Relaxed structures from a DFT study of Nb on Sn's site next to Zn on Sn's site in SnO2 (P42/mnm)

They can include metastable forms and reference structures, such as a clean host or a free molecule. Learned potentials proposed many of the starting structures, and made any amorphous part.

A periodic cell (NbO80Sn38Zn, charge +1, net moment 2 μB), relaxed in HSE06:
120
Lattice="9.5091 -4.7546 -6.3757 -4.7546 -9.5091 6.3757 -9.5091 4.7546 -6.3757" pbc="T T T"
O 0.961 -0.934 -11.299
O 1.449 -3.268 -9.573
O -1.513 -1.465 -9.568
Zn 0.073 -0.365 -9.556
O -3.279 1.449 -9.562
O -3.855 -5.688 -7.962
O -0.911 -3.827 -7.967
O 3.831 -3.84 -7.981
Sn -2.382 -2.392 -7.985
Sn 2.39 -2.371 -7.963
O -3.836 -0.932 -7.966
O -5.663 0.93 -7.976
O 0.979 -0.923 -7.91
O -3.307 -8.063 -6.367
O -1.445 -6.186 -6.408
O 3.294 -6.21 -6.377
Sn 4.747 -4.75 -6.377
Sn -4.768 -4.748 -6.38
Sn 0.025 -4.734 -6.381
O -3.291 -3.311 -6.373
O 1.482 -3.303 -6.357
O 6.168 -3.266 -6.379
O -6.217 -1.458 -6.378
O -1.455 -1.437 -6.393
Sn -4.757 -0.008 -6.383
O -8.016 1.433 -6.381
O -3.29 1.451 -6.394
Nb -4.765 -9.497 -6.258
Sn 0.082 -0.075 -6.333
O -5.703 -8.549 -4.997
O -0.967 -8.59 -4.759
O 3.817 -8.598 -4.792
Sn -7.158 -7.107 -4.789
Sn -2.331 -7.073 -4.834
Sn 2.376 -7.129 -4.783
Sn 7.119 -7.139 -4.769
O -3.852 -5.716 -4.77
O 0.904 -5.683 -4.778
O 5.672 -5.678 -4.794
O -5.678 -3.836 -4.781
O -0.922 -3.832 -4.782
O 3.844 -3.84 -4.769
Sn -7.136 -2.373 -4.782
Sn -2.372 -2.371 -4.787
Sn 2.408 -2.387 -4.765
O -8.58 -0.912 -4.775
O -3.823 -0.925 -4.788
O -5.654 0.908 -4.778
Sn -7.093 2.353 -4.789
O 0.954 -0.939 -4.725
O -1.455 -10.955 -3.2
Sn 0.019 -9.525 -3.192
Sn 4.734 -9.513 -3.19
O -3.377 -8.089 -3.199
O 1.444 -8.052 -3.192
O 6.19 -8.085 -3.19
O -6.191 -6.235 -3.184
O -1.476 -6.213 -3.19
O 3.293 -6.212 -3.188
Sn 4.763 -4.769 -3.185
Sn -9.543 -4.711 -3.194
Sn -4.76 -4.739 -3.189
Sn 0.011 -4.739 -3.187
O -8.064 -3.286 -3.188
O -3.292 -3.304 -3.188
O 1.465 -3.295 -3.174
O -6.195 -1.47 -3.188
O -1.451 -1.457 -3.179
O -10.972 -1.444 -3.191
Sn -9.508 0.015 -3.19
Sn -4.739 -0.015 -3.185
O -3.281 1.442 -3.189
Sn -0.001 -0.004 -3.149
Sn 2.381 -11.895 -1.588
O 0.92 -10.426 -1.597
O -5.69 -8.573 -1.575
O -0.958 -8.595 -1.616
O 3.822 -8.586 -1.597
Sn -7.213 -7.057 -1.603
Sn 2.37 -7.132 -1.596
O -3.843 -5.715 -1.615
O 0.897 -5.692 -1.597
O -8.612 -5.622 -1.602
O -10.456 -3.816 -1.583
O -5.683 -3.844 -1.592
O -0.92 -3.834 -1.589
Sn -11.901 -2.364 -1.606
Sn -7.137 -2.37 -1.595
Sn -2.371 -2.378 -1.59
Sn 2.38 -2.36 -1.587
O -8.578 -0.906 -1.601
O -3.817 -0.92 -1.583
Sn -2.322 -7.084 -1.547
O 0.911 -0.897 -1.533
O -1.427 -10.976 0.016
O 3.263 -10.923 -0.003
Sn 0 -9.511 -0.002
O -3.321 -8.027 -0.017
O 1.439 -8.047 -0.001
O -10.927 -6.224 0
O -6.205 -6.226 -0.021
O -1.448 -6.187 0.031
Sn -4.758 -4.756 -0.003
Sn -9.526 -4.735 0.009
Sn 0.022 -4.74 0.007
O -8.074 -3.284 0.001
O -3.29 -3.307 -0.005
O -1.421 -1.437 0.006
O 0.913 -10.404 1.613
O -5.649 -8.612 1.593
O -0.948 -8.575 1.577
Sn -7.114 -7.156 1.586
Sn -2.397 -7.122 1.605
O -8.577 -5.674 1.581
O -3.852 -5.682 1.588
O -0.911 -3.818 1.587
O -1.45 -10.951 3.201
O -3.31 -8.052 3.195
O -6.208 -6.229 3.185
O -5.654 -8.602 4.848

A periodic cell (NbO80Sn38Zn, net moment 1 μB), relaxed in HSE06:
120
Lattice="9.5091 -4.7546 -6.3757 -4.7546 -9.5091 6.3757 -9.5091 4.7546 -6.3757" pbc="T T T"
O 0.954 -0.952 -11.324
O 1.456 -3.298 -9.573
O -1.441 -1.433 -9.57
Zn 0.17 -0.169 -9.551
O -3.281 1.459 -9.56
O -3.846 -5.678 -7.963
O -0.915 -3.841 -7.963
O 3.829 -3.839 -7.977
Sn -2.341 -2.36 -7.998
Sn 2.371 -2.378 -7.959
O -3.819 -0.918 -7.97
O -5.663 0.927 -7.975
O 0.954 -0.953 -7.894
O -3.325 -8.078 -6.378
O -1.473 -6.219 -6.356
O 3.299 -6.21 -6.375
Sn -0.003 -4.766 -6.369
Sn -4.755 -4.729 -6.379
Sn 4.751 -4.748 -6.377
O -3.285 -3.284 -6.392
O 1.473 -3.328 -6.354
O 6.169 -3.261 -6.381
O -6.211 -1.459 -6.379
O -1.458 -1.424 -6.382
Sn -4.751 -0.008 -6.384
O -8.025 1.41 -6.379
O -3.285 1.454 -6.394
Nb -4.76 -9.5 -6.256
Sn 0.083 -0.082 -6.326
O -5.712 -8.55 -5.003
O -0.937 -8.595 -4.776
O 3.827 -8.59 -4.788
Sn -7.152 -7.103 -4.792
Sn -2.41 -7.146 -4.755
Sn 2.375 -7.132 -4.781
Sn 7.156 -7.107 -4.758
O -3.847 -5.669 -4.793
O 0.917 -5.682 -4.776
O 5.687 -5.664 -4.79
O -5.674 -3.821 -4.775
O -0.916 -3.82 -4.783
O 3.844 -3.842 -4.767
Sn -7.135 -2.376 -4.782
Sn -2.375 -2.373 -4.787
Sn 2.395 -2.402 -4.766
O -8.596 -0.932 -4.781
O -3.825 -0.922 -4.785
O -5.653 0.908 -4.782
Sn -7.106 2.344 -4.79
O 0.949 -0.948 -4.715
O -1.461 -10.975 -3.198
Sn -0.002 -9.523 -3.191
Sn 4.754 -9.501 -3.19
O -3.336 -8.055 -3.193
O 1.452 -8.06 -3.192
O 6.21 -8.06 -3.19
O -6.207 -6.217 -3.186
O -1.461 -6.199 -3.189
O 3.302 -6.214 -3.188
Sn -4.748 -4.753 -3.189
Sn -0.006 -4.756 -3.186
Sn 4.767 -4.764 -3.184
Sn -9.55 -4.717 -3.194
O -8.067 -3.29 -3.187
O -3.295 -3.295 -3.187
O 1.461 -3.311 -3.172
O -6.208 -1.455 -3.188
O -1.455 -1.451 -3.179
O -10.972 -1.449 -3.191
Sn -9.509 0.005 -3.19
Sn -4.742 -0.007 -3.184
O -3.277 1.443 -3.189
Sn 2.388 -11.888 -1.59
O 0.924 -10.436 -1.603
O -5.696 -8.567 -1.559
O -0.925 -8.602 -1.596
O 3.831 -8.579 -1.601
Sn -2.399 -7.162 -1.623
Sn 2.369 -7.135 -1.597
Sn -7.205 -7.05 -1.601
O -3.837 -5.67 -1.593
O 0.912 -5.689 -1.596
O -8.616 -5.625 -1.6
O -10.456 -3.82 -1.582
O -5.681 -3.831 -1.597
O -0.913 -3.823 -1.588
Sn -11.895 -2.36 -1.588
Sn -7.135 -2.373 -1.594
Sn -2.372 -2.379 -1.589
Sn 2.367 -2.374 -1.584
O -8.595 -0.927 -1.594
O -3.82 -0.917 -1.585
O 0.906 -0.905 -1.537
O -1.433 -10.987 0.021
O 3.267 -10.913 -0.005
Sn 0 -9.516 -0.006
O 1.453 -8.057 0.001
O -3.338 -8.042 -0.008
O -10.93 -6.237 -0.003
O -6.205 -6.211 -0.018
O -1.474 -6.221 -0.018
Sn -0.006 -4.771 -0.003
Sn -9.525 -4.739 0.014
Sn -4.745 -4.738 -0.004
O -8.061 -3.294 0.001
O -3.285 -3.281 0.013
O -1.423 -1.432 -0.005
O 0.909 -10.408 1.613
O -5.651 -8.61 1.598
O -0.947 -8.58 1.578
Sn -7.108 -7.147 1.588
Sn -2.392 -7.119 1.586
O -8.576 -5.683 1.587
O -3.842 -5.673 1.59
O -0.916 -3.833 1.584
O -1.455 -10.963 3.203
Sn -4.754 -9.505 3.229
O -3.303 -8.046 3.196
O -6.194 -6.223 3.185
O -5.659 -8.6 4.841

A periodic cell (NbO80Sn38Zn, charge -1), relaxed in HSE06:
120
Lattice="9.5091 -4.7546 -6.3757 -4.7546 -9.5091 6.3757 -9.5091 4.7546 -6.3757" pbc="T T T"
Nb -0.001 0 -12.625
O 0.95 -0.953 -11.353
O 1.453 -3.302 -9.579
O -1.45 -1.451 -9.591
O -3.297 1.465 -9.58
Zn 0 0 -9.458
O -3.838 -5.689 -7.965
O -0.92 -3.842 -7.967
O 3.811 -3.826 -7.979
Sn -2.337 -2.336 -7.996
Sn 2.342 -2.348 -7.967
O -3.834 -0.913 -7.972
O -5.681 0.921 -7.978
O 0.938 -0.942 -7.908
O -3.321 -8.079 -6.383
O -1.465 -6.224 -6.365
O 3.292 -6.205 -6.377
Sn -0.004 -4.761 -6.374
Sn -4.747 -4.736 -6.381
Sn 4.732 -4.731 -6.378
O -3.294 -3.287 -6.399
O 1.468 -3.33 -6.362
O 6.171 -3.263 -6.383
O -6.21 -1.455 -6.378
O -1.462 -1.459 -6.361
Sn -4.752 0.003 -6.381
Sn -0.001 0 -6.399
O -8.031 1.411 -6.381
O -3.323 1.475 -6.361
O -5.706 -8.555 -4.977
O -0.915 -8.599 -4.799
O 3.837 -8.58 -4.78
Sn -2.389 -7.151 -4.761
Sn -7.148 -7.107 -4.79
Sn 2.377 -7.131 -4.781
Sn 7.143 -7.112 -4.761
O -3.832 -5.668 -4.796
O 0.917 -5.683 -4.78
O 5.669 -5.664 -4.799
O -5.67 -3.82 -4.781
O -0.927 -3.836 -4.782
O 3.82 -3.829 -4.771
Sn -7.132 -2.377 -4.783
Sn -2.383 -2.379 -4.789
Sn 2.363 -2.37 -4.78
O -8.595 -0.934 -4.781
O -3.838 -0.924 -4.778
O 0.915 -0.919 -4.764
O -5.674 0.906 -4.779
Sn -7.117 2.354 -4.79
O -1.459 -10.973 -3.205
Sn -0.009 -9.515 -3.191
Sn 4.763 -9.506 -3.187
O -3.305 -8.057 -3.215
O 1.453 -8.054 -3.19
O 6.205 -8.059 -3.183
O -6.209 -6.207 -3.204
O -1.452 -6.204 -3.183
O 3.301 -6.209 -3.19
Sn -9.511 -4.758 -3.182
Sn -4.753 -4.762 -3.191
Sn -0.009 -4.757 -3.187
Sn 4.763 -4.748 -3.191
O -8.053 -3.301 -3.187
O -3.3 -3.299 -3.187
O 1.442 -3.295 -3.182
O -10.965 -1.455 -3.187
O -6.212 -1.453 -3.187
O -1.462 -1.454 -3.18
Sn -9.512 0.009 -3.191
Sn -4.754 0.004 -3.182
Sn 0 0 -3.168
O -3.291 1.452 -3.18
Sn 2.392 -11.889 -1.589
O 0.926 -10.429 -1.602
O -0.922 -8.596 -1.597
O 3.831 -8.583 -1.6
Sn -7.098 -7.16 -1.591
Sn -2.419 -7.172 -1.621
Sn 2.377 -7.131 -1.598
O -8.566 -5.682 -1.603
O -3.836 -5.666 -1.591
O 0.922 -5.68 -1.599
O -10.43 -3.841 -1.584
O -5.669 -3.822 -1.597
O -0.918 -3.819 -1.589
Sn -11.883 -2.38 -1.59
Sn -7.132 -2.377 -1.595
Sn -2.381 -2.374 -1.59
Sn 2.362 -2.373 -1.589
O -8.596 -0.931 -1.597
O -3.834 -0.913 -1.584
O -5.693 -8.567 -1.532
O 0.903 -0.906 -1.546
O -1.432 -10.983 0.014
O 3.276 -10.92 -0.006
Sn -0.004 -9.512 -0.005
O 1.455 -8.053 -0.002
O -3.293 -8.049 0.015
O -10.927 -6.245 -0.008
O -6.224 -6.179 0.014
O -1.462 -6.221 -0.023
Sn -9.487 -4.778 -0.002
Sn -0.009 -4.772 -0.005
Sn -4.752 -4.747 0.002
O -8.048 -3.304 -0.001
O -3.29 -3.284 0.01
O -1.434 -1.429 -0.007
O 0.918 -10.414 1.597
O -5.671 -8.589 1.611
O -0.917 -8.585 1.598
Sn -7.118 -7.138 1.596
Sn -2.373 -7.13 1.587
O -8.575 -5.68 1.604
O -3.829 -5.672 1.594
O -0.924 -3.84 1.58
O -1.465 -10.96 3.196
O -3.293 -8.054 3.196
O -6.197 -6.213 3.193
O -5.658 -8.603 4.83

A periodic cell (NbO80Sn38Zn, charge +1, net moment 2 μB), relaxed in DD-r2SCAN (24.3% exact exchange):
120
Lattice="9.4416 -4.7208 -6.343 -4.7208 -9.4416 6.343 -9.4416 4.7208 -6.343" pbc="T T T"
O 0.959 -0.932 -11.238
O 1.44 -3.252 -9.524
O -1.5 -1.454 -9.518
Zn 0.061 -0.339 -9.512
O -3.259 1.436 -9.51
O -3.825 -5.65 -7.921
O -0.905 -3.799 -7.927
O 3.804 -3.81 -7.94
Sn -2.363 -2.375 -7.944
Sn 2.371 -2.354 -7.924
O -3.807 -0.929 -7.924
O 0.97 -0.918 -7.876
O -5.623 0.924 -7.935
O -1.431 -6.14 -6.376
O -1.442 -1.425 -6.36
Sn -4.722 -0.01 -6.35
O -3.267 1.437 -6.363
O -3.283 -8.003 -6.336
O 3.273 -6.165 -6.345
Sn -4.733 -4.715 -6.346
Sn 0.026 -4.701 -6.349
Sn 4.714 -4.718 -6.345
O -3.269 -3.291 -6.341
O 1.47 -3.281 -6.325
O 6.129 -3.25 -6.345
O -6.171 -1.447 -6.345
Sn 0.085 -0.078 -6.303
O -7.96 1.419 -6.349
Nb -4.73 -9.431 -6.224
O -5.655 -8.493 -4.94
O 3.788 -8.536 -4.768
Sn -7.103 -7.062 -4.762
Sn 2.359 -7.079 -4.758
Sn -2.312 -7.021 -4.81
O 0.899 -5.646 -4.753
O 5.633 -5.642 -4.77
O -5.64 -3.808 -4.757
O -0.917 -3.805 -4.758
Sn -7.085 -2.357 -4.758
Sn -2.354 -2.355 -4.763
O -8.517 -0.908 -4.751
O -3.794 -0.921 -4.763
O -5.614 0.903 -4.754
Sn -7.043 2.335 -4.764
O -0.962 -8.528 -4.734
Sn 7.069 -7.089 -4.743
O -3.822 -5.678 -4.745
O 3.817 -3.812 -4.744
Sn 2.393 -2.372 -4.741
O 0.95 -0.936 -4.701
O -1.441 -10.877 -3.184
Sn 0.02 -9.459 -3.176
Sn 4.7 -9.446 -3.173
O -3.353 -8.038 -3.183
O 1.433 -7.998 -3.176
O 6.144 -8.031 -3.173
O -6.147 -6.188 -3.166
O -1.464 -6.168 -3.173
O 3.272 -6.167 -3.172
Sn -9.474 -4.679 -3.179
Sn -4.728 -4.706 -3.173
Sn 0.011 -4.707 -3.17
Sn 4.731 -4.737 -3.169
O -8.008 -3.265 -3.172
O -3.271 -3.285 -3.173
O 1.454 -3.276 -3.158
O -6.148 -1.459 -3.172
O -10.892 -1.433 -3.176
O -1.439 -1.446 -3.163
Sn -9.439 0.014 -3.174
Sn -4.706 -0.015 -3.169
O -3.259 1.429 -3.172
Sn -0.001 -0.005 -3.135
Sn 2.364 -11.811 -1.58
O 0.917 -10.356 -1.588
O -5.65 -8.51 -1.571
O -0.952 -8.534 -1.608
O 3.792 -8.526 -1.588
Sn 2.354 -7.082 -1.588
Sn -7.163 -7.007 -1.594
O -3.814 -5.678 -1.608
O 0.893 -5.655 -1.589
O -8.55 -5.584 -1.594
O -10.384 -3.787 -1.576
O -5.645 -3.816 -1.583
O -0.916 -3.807 -1.581
Sn -7.086 -2.354 -1.587
Sn -2.356 -2.364 -1.583
Sn -11.815 -2.346 -1.6
Sn 2.366 -2.346 -1.58
O -8.515 -0.903 -1.593
O -3.789 -0.918 -1.576
Sn -2.304 -7.034 -1.538
O 0.91 -0.896 -1.528
O -1.416 -10.896 0.015
O 3.246 -10.851 -0.001
Sn 0.001 -9.445 -0.002
O -3.3 -7.973 -0.018
O 1.427 -7.993 -0.001
O -10.847 -6.179 0
O -6.159 -6.182 -0.022
O -1.435 -6.142 0.032
Sn -9.459 -4.701 0.009
Sn -4.724 -4.724 -0.003
Sn 0.022 -4.707 0.007
O -8.019 -3.263 0.002
O -3.269 -3.288 -0.004
O -1.413 -1.427 0.005
O 0.91 -10.336 1.605
O -5.609 -8.55 1.582
O -0.942 -8.514 1.568
Sn -7.063 -7.107 1.577
Sn -2.381 -7.073 1.596
O -8.513 -5.637 1.572
O -3.823 -5.646 1.58
O -0.906 -3.789 1.578
O -1.436 -10.873 3.184
O -3.288 -7.998 3.178
O -6.162 -6.185 3.169
O -5.617 -8.539 4.82

A periodic cell (NbO80Sn38Zn, net moment 1 μB), relaxed in DD-r2SCAN (24.3% exact exchange):
120
Lattice="9.4416 -4.7208 -6.343 -4.7208 -9.4416 6.343 -9.4416 4.7208 -6.343" pbc="T T T"
O 0.95 -0.948 -11.26
O 1.445 -3.278 -9.524
O -1.429 -1.42 -9.52
Zn 0.159 -0.159 -9.505
O -3.262 1.448 -9.509
Sn -2.324 -2.343 -7.956
O -3.818 -5.638 -7.922
O -0.911 -3.812 -7.921
O 3.8 -3.808 -7.935
Sn 2.353 -2.36 -7.919
O -3.79 -0.913 -7.928
O 0.947 -0.946 -7.855
O -5.625 0.921 -7.933
O -3.264 -3.262 -6.359
Sn -4.718 -0.008 -6.35
O -3.265 1.442 -6.361
O -3.302 -8.017 -6.347
O -1.461 -6.171 -6.322
O 3.277 -6.163 -6.342
Sn -4.722 -4.695 -6.345
Sn -0.003 -4.732 -6.336
Sn 4.716 -4.715 -6.344
O 1.459 -3.305 -6.322
O 6.127 -3.242 -6.346
O -6.165 -1.447 -6.346
O -1.447 -1.411 -6.348
Sn 0.083 -0.082 -6.294
O -7.971 1.399 -6.345
Nb -4.727 -9.433 -6.223
O -5.67 -8.492 -4.954
O -0.933 -8.531 -4.75
O 3.796 -8.527 -4.762
Sn -7.1 -7.055 -4.764
Sn 2.358 -7.081 -4.755
O -3.818 -5.63 -4.768
O 0.912 -5.643 -4.75
O 5.648 -5.626 -4.765
O -0.911 -3.79 -4.757
Sn -7.085 -2.358 -4.756
Sn -2.358 -2.356 -4.762
O -8.534 -0.927 -4.756
O -3.797 -0.917 -4.76
O -5.615 0.904 -4.757
Sn -7.056 2.327 -4.765
Sn -2.393 -7.094 -4.729
Sn 7.105 -7.057 -4.732
O -5.637 -3.792 -4.75
O 3.815 -3.814 -4.742
Sn 2.378 -2.385 -4.741
O 0.944 -0.943 -4.69
O -1.448 -10.896 -3.182
Sn -0.003 -9.455 -3.174
Sn 4.719 -9.433 -3.172
O -3.316 -7.999 -3.176
O 1.439 -8.004 -3.175
O 6.163 -8.003 -3.172
O -6.163 -6.17 -3.167
O -1.449 -6.153 -3.171
O 3.28 -6.168 -3.17
Sn -9.483 -4.683 -3.177
Sn -4.716 -4.72 -3.172
Sn -0.006 -4.722 -3.169
Sn 4.734 -4.731 -3.168
O -8.012 -3.268 -3.171
O -3.275 -3.274 -3.172
O 1.448 -3.29 -3.156
O -10.893 -1.436 -3.175
O -6.163 -1.442 -3.17
O -1.444 -1.438 -3.163
Sn -9.442 0.006 -3.173
Sn -4.709 -0.006 -3.167
O -3.256 1.432 -3.172
Sn 2.369 -11.801 -1.581
O 0.918 -10.363 -1.594
O -5.659 -8.504 -1.552
O -0.921 -8.538 -1.586
O 3.8 -8.517 -1.591
Sn -2.384 -7.112 -1.613
Sn 2.352 -7.084 -1.588
Sn -7.157 -6.998 -1.592
O -8.556 -5.585 -1.591
O -3.809 -5.632 -1.584
O 0.907 -5.65 -1.588
O -10.385 -3.79 -1.574
O -5.643 -3.801 -1.588
O -0.91 -3.793 -1.58
Sn -7.086 -2.356 -1.586
Sn -2.358 -2.363 -1.582
Sn 2.352 -2.359 -1.576
Sn -11.81 -2.34 -1.58
O -8.533 -0.922 -1.586
O -3.792 -0.913 -1.577
O 0.903 -0.902 -1.533
O -1.422 -10.906 0.022
O 3.248 -10.837 -0.003
Sn 0 -9.449 -0.005
O -3.318 -7.985 -0.007
O 1.44 -8.001 0.002
O -10.852 -6.19 -0.002
O -6.16 -6.165 -0.018
O -1.463 -6.174 -0.018
Sn -9.46 -4.703 0.014
Sn -4.712 -4.705 -0.003
Sn -0.007 -4.737 -0.002
O -8.007 -3.272 0.001
O -3.265 -3.26 0.014
O -1.416 -1.422 -0.006
O 0.905 -10.337 1.605
O -5.614 -8.546 1.588
O -0.943 -8.517 1.57
Sn -7.059 -7.096 1.58
Sn -2.376 -7.068 1.578
O -8.514 -5.644 1.579
O -3.815 -5.634 1.583
O -0.912 -3.803 1.576
O -1.443 -10.884 3.187
Sn -4.721 -9.437 3.212
O -3.283 -7.99 3.18
O -6.15 -6.176 3.17
O -5.623 -8.535 4.814

A periodic cell (NbO80Sn38Zn, charge -1), relaxed in DD-r2SCAN (24.3% exact exchange):
120
Lattice="9.4416 -4.7208 -6.343 -4.7208 -9.4416 6.343 -9.4416 4.7208 -6.343" pbc="T T T"
Nb -0.001 0 -12.56
O 0.944 -0.947 -11.28
O 1.443 -3.283 -9.53
O -1.437 -1.438 -9.543
O -3.278 1.454 -9.531
Zn -0.001 0 -9.416
Sn -2.318 -2.318 -7.956
O -3.808 -5.65 -7.925
O -0.915 -3.813 -7.926
O 3.782 -3.797 -7.938
Sn 2.328 -2.334 -7.927
O -3.805 -0.908 -7.931
O 0.933 -0.937 -7.868
O -5.643 0.915 -7.937
O -3.297 -8.021 -6.353
O -3.271 -3.265 -6.367
O 6.128 -3.244 -6.351
Sn -0.001 0 -6.369
O -1.452 -6.178 -6.333
O 3.27 -6.159 -6.345
Sn -4.713 -4.703 -6.349
Sn -0.004 -4.728 -6.342
Sn 4.699 -4.698 -6.345
O 1.456 -3.309 -6.33
O -6.165 -1.444 -6.346
O -1.449 -1.447 -6.328
Sn -4.718 0.002 -6.348
O -7.978 1.401 -6.348
O -3.302 1.463 -6.329
O -5.666 -8.494 -4.937
O -0.911 -8.536 -4.775
O 3.808 -8.517 -4.755
Sn -7.097 -7.058 -4.765
Sn 2.36 -7.081 -4.757
O -3.802 -5.63 -4.772
O 0.912 -5.645 -4.755
O 5.63 -5.626 -4.775
O -5.631 -3.791 -4.757
O -0.922 -3.808 -4.757
Sn -7.082 -2.36 -4.759
Sn -2.365 -2.362 -4.765
Sn 2.346 -2.354 -4.756
O -8.533 -0.929 -4.757
O -3.809 -0.919 -4.753
O -5.635 0.901 -4.755
Sn -7.067 2.338 -4.765
Sn -2.373 -7.1 -4.736
Sn 7.092 -7.062 -4.736
O 3.791 -3.801 -4.747
O 0.911 -0.915 -4.742
O -1.444 -10.895 -3.188
Sn -0.009 -9.446 -3.176
Sn 4.729 -9.438 -3.171
O -3.285 -8.003 -3.199
O 1.44 -7.999 -3.174
O 6.16 -8.003 -3.166
O -6.165 -6.159 -3.187
O -1.44 -6.159 -3.166
O 3.28 -6.163 -3.174
Sn -9.443 -4.724 -3.166
Sn -4.719 -4.729 -3.176
Sn -0.009 -4.724 -3.171
Sn 4.729 -4.716 -3.176
O -7.997 -3.28 -3.171
O -3.279 -3.278 -3.172
O 1.43 -3.275 -3.167
O -10.885 -1.442 -3.172
O -6.166 -1.441 -3.171
O -1.45 -1.443 -3.164
Sn -9.445 0.009 -3.176
Sn -4.721 0.004 -3.166
Sn -0.001 0 -3.154
O -3.27 1.44 -3.164
Sn 2.373 -11.803 -1.582
O 0.921 -10.356 -1.594
O -0.917 -8.533 -1.588
O 3.801 -8.521 -1.592
Sn -7.05 -7.108 -1.584
Sn -2.404 -7.124 -1.613
Sn 2.36 -7.081 -1.59
O -8.504 -5.644 -1.595
O -3.807 -5.628 -1.583
O 0.918 -5.641 -1.592
O -10.358 -3.811 -1.577
O -5.63 -3.793 -1.59
O -0.914 -3.791 -1.582
Sn -11.797 -2.361 -1.584
Sn -7.082 -2.36 -1.587
Sn -2.367 -2.359 -1.584
Sn 2.346 -2.359 -1.582
O -8.534 -0.927 -1.589
O -3.806 -0.909 -1.577
O -5.655 -8.504 -1.525
O 0.9 -0.904 -1.542
O -1.42 -10.904 0.014
O 3.256 -10.843 -0.006
Sn -0.004 -9.444 -0.005
O -3.273 -7.994 0.016
O 1.443 -7.998 -0.003
O -10.85 -6.197 -0.008
O -1.451 -6.176 -0.024
O -6.178 -6.132 0.013
Sn -9.421 -4.743 -0.002
Sn -4.718 -4.714 0.001
Sn -0.009 -4.739 -0.006
O -7.992 -3.283 -0.002
O -3.27 -3.264 0.01
O -1.426 -1.421 -0.01
O 0.913 -10.342 1.588
O -5.633 -8.527 1.601
O -0.913 -8.522 1.589
Sn -7.068 -7.087 1.587
Sn -2.357 -7.079 1.578
O -8.513 -5.64 1.596
O -3.8 -5.634 1.586
O -0.92 -3.811 1.571
O -1.452 -10.881 3.179
O -3.272 -7.999 3.179
O -6.152 -6.166 3.176
O -5.622 -8.538 4.801

A periodic cell (NbO80Sn38Zn, charge +1, net moment 2 μB), relaxed in HSEsol:
120
Lattice="9.4363 -4.7181 -6.3447 -4.7181 -9.4363 6.3447 -9.4363 4.7181 -6.3447" pbc="T T T"
O 0.958 -0.927 -11.237
O 1.439 -3.249 -9.526
O -1.494 -1.444 -9.521
Zn 0.068 -0.329 -9.515
O -3.255 1.435 -9.514
O -3.824 -5.646 -7.923
O -0.905 -3.798 -7.929
O 3.8 -3.811 -7.942
Sn -2.36 -2.371 -7.948
Sn 2.37 -2.352 -7.927
O -3.806 -0.927 -7.927
O 0.972 -0.908 -7.883
O -5.62 0.923 -7.937
O -1.433 -6.14 -6.375
O -1.442 -1.425 -6.362
Sn -4.72 -0.009 -6.352
O -3.264 1.436 -6.362
O -3.282 -8.003 -6.338
O 3.27 -6.163 -6.346
Sn -4.729 -4.712 -6.348
Sn 0.024 -4.699 -6.35
Sn 4.71 -4.714 -6.347
O -3.265 -3.288 -6.343
O 1.466 -3.276 -6.328
O 6.122 -3.243 -6.347
O -6.169 -1.448 -6.347
Sn 0.081 -0.074 -6.307
O -7.956 1.42 -6.349
Nb -4.725 -9.427 -6.228
O -5.656 -8.486 -4.957
O 3.787 -8.533 -4.769
Sn -7.1 -7.056 -4.765
Sn 2.358 -7.076 -4.759
Sn -2.314 -7.025 -4.808
O 0.898 -5.642 -4.755
O 5.631 -5.636 -4.772
O -5.634 -3.806 -4.758
O -0.916 -3.804 -4.759
Sn -7.081 -2.356 -4.759
Sn -2.353 -2.354 -4.764
O -8.514 -0.908 -4.752
O -3.793 -0.919 -4.765
O -5.611 0.901 -4.755
Sn -7.04 2.334 -4.764
O -0.961 -8.529 -4.736
Sn 7.069 -7.081 -4.745
O -3.822 -5.676 -4.746
O 3.813 -3.811 -4.745
Sn 2.389 -2.37 -4.743
O 0.947 -0.933 -4.704
O -1.438 -10.875 -3.184
Sn 0.022 -9.456 -3.177
Sn 4.699 -9.44 -3.174
O -3.362 -8.027 -3.184
O 1.433 -7.992 -3.177
O 6.145 -8.022 -3.175
O -6.143 -6.187 -3.167
O -1.464 -6.168 -3.175
O 3.269 -6.165 -3.173
Sn -9.469 -4.677 -3.179
Sn -4.725 -4.703 -3.173
Sn 0.009 -4.705 -3.171
Sn 4.727 -4.734 -3.17
O -8.002 -3.263 -3.172
O -3.267 -3.281 -3.173
O 1.451 -3.271 -3.158
O -6.146 -1.46 -3.172
O -10.886 -1.434 -3.176
O -1.438 -1.446 -3.163
Sn -9.434 0.013 -3.175
Sn -4.703 -0.015 -3.169
O -3.255 1.428 -3.172
Sn -0.001 -0.004 -3.135
Sn 2.365 -11.805 -1.58
O 0.917 -10.349 -1.588
O -5.644 -8.508 -1.574
O -0.951 -8.533 -1.609
O 3.793 -8.52 -1.589
Sn 2.352 -7.079 -1.589
Sn -7.155 -7.009 -1.594
O -3.812 -5.673 -1.608
O 0.891 -5.651 -1.59
O -8.544 -5.582 -1.594
O -10.376 -3.788 -1.575
O -5.641 -3.815 -1.583
O -0.915 -3.806 -1.582
Sn -7.082 -2.353 -1.587
Sn -2.354 -2.362 -1.582
Sn -11.808 -2.346 -1.598
Sn 2.363 -2.345 -1.579
O -8.512 -0.903 -1.593
O -3.786 -0.915 -1.575
Sn -2.307 -7.036 -1.543
O 0.906 -0.892 -1.523
O -1.417 -10.892 0.015
O 3.241 -10.841 -0.002
Sn 0.001 -9.441 -0.002
O -3.299 -7.966 -0.018
O 1.427 -7.987 -0.001
O -10.842 -6.179 0
O -6.153 -6.182 -0.022
O -1.437 -6.142 0.029
Sn -9.452 -4.701 0.009
Sn -4.72 -4.721 -0.002
Sn 0.021 -4.706 0.006
O -8.013 -3.261 0.002
O -3.265 -3.284 -0.003
O -1.408 -1.428 0.005
O 0.908 -10.328 1.606
O -5.606 -8.547 1.584
O -0.941 -8.511 1.569
Sn -7.058 -7.103 1.579
Sn -2.378 -7.069 1.597
O -8.507 -5.633 1.572
O -3.82 -5.641 1.581
O -0.904 -3.788 1.579
O -1.439 -10.868 3.186
O -3.285 -7.993 3.18
O -6.158 -6.183 3.171
O -5.61 -8.537 4.826
